Simulation summary

C10H12Br4Cl2CuN2O (space group P-1, No. 2) was studied in r2SCAN+rVV10, where its net magnetization equals 0.027 T.
Within r²SCAN, V6AuGa (space group Pm-3, No. 200) is found to have an EFG tensor eigenvalue Vzz for V of -1.20 ×10²¹ V/m², an EFG asymmetry (V) of 0.42, an absolute value of the nuclear quadrupole coupling constant of vanadium of 1.50 MHz, a maximum vanadium nuclear quadrupole resonance (NQR) frequency of 0.317 MHz, an EFG tensor eigenvalue Vzz for Ga of 0.89 ×10²¹ V/m² and an EFG asymmetry (Ga) of 0.00.
Within r2SCAN+rVV10, Rb4PdAs2S8 (space group P-1) is found to have an elastic stiffness C45 of 0.5 GPa, an elastic stiffness C46 of 1.3 GPa and an elastic stiffness C56 of -2.0 GPa.
Within r²SCAN, La3SnGe (space group Fmmm, No. 69) is found to have a D(EF) of 0.24 per eV per atom.
Within r²SCAN, Ti3NbSn2N2 (space group P3m1, No. 156) is found to have a computed E_gap of 0.00 eV.
Ca2La3YTe6 (space group C2/m, No. 12) was studied in HSE, where its computed energy gap including spin-orbit interaction equals 0.00 eV.
Within r²SCAN, BaCd(SeO3)2 (space group Pnma, No. 62) is found to have a hole effective mass along the a axis of 1.3 m_e, a hole mass parallel to the c-axis of 3.7 m_e and an effective hole mass parallel to b of 14 m_e.
The 121Sb Mössbauer spectrum of BaRhPdSb2 (space group P4/nmm, No. 129) was studied in r²SCAN, where its average isomer shift relative to InSb equals 0.38 mm/s.